DFT results

We ran r2SCAN+rVV10 on the (001) surface of MoNbSi (#62) (16.1 Å thin film) and found that its surface energy γ is 2.8 J m⁻². We ran PBEsol on the (001) surface of InSc₃Mg (#63) (4.6 Å thin film) and found that its WF is 3.5 eV.